Calculated properties

Calculations on ordered HfSe0.5S2.5 [Pm, no. 6] with r²SCAN+rVV10 yield a G of 24 GPa and an elastic modulus (E) of 62 GPa.
Calculations on Sr4Pd5Zn3 [P-6m2] with r2SCAN meta-GGA yield a G of 22 GPa and an elastic modulus (E) of 59 GPa.
Calculations on CaGeF6 [R-3, no. 148] with r2SCAN meta-GGA yield a G of 18 GPa and an elastic modulus (E) of 36 GPa.
Calculations on Al5CuS8 [P-42m, no. 111] with r2SCAN meta-GGA yield a G of 31 GPa and an elastic modulus (E) of 79 GPa.
With r2SCAN meta-GGA, we obtain for BaN3Cl [P21/m, no. 11] a G of 19 GPa and an elastic modulus (E) of 49 GPa.
Calculations on Al2NbTi3 [P-3m1, no. 164] with r²SCAN+rVV10 yield a G of 69 GPa and an elastic modulus (E) of 176 GPa.
Calculations on Au8GeS6 [Pna21, no. 33] with r2SCAN meta-GGA yield a G of 10 GPa and an elastic modulus (E) of 28 GPa.
Calculations on Hg2CaSe2S [Cmc21, no. 36] with r²SCAN+rVV10 yield a G of 12 GPa and an elastic modulus (E) of 33 GPa.
With r²SCAN+D4, we obtain for ordered GeSe0.75S0.25 [P-1, no. 2] a G of 20 GPa and an elastic modulus (E) of 48 GPa.
Calculations on ilmenite-type MnNiO3 with r²SCAN+U yield a G of 109 GPa and an elastic modulus (E) of 277 GPa.
Calculations on Cu7Ca2 [R-3m, no. 166] with r2SCAN meta-GGA yield a G of 33 GPa and an elastic modulus (E) of 88 GPa.
Calculations on Ni3Li5N3 [P-62m, no. 189] with r2SCAN meta-GGA yield a G of 51 GPa and an elastic modulus (E) of 127 GPa.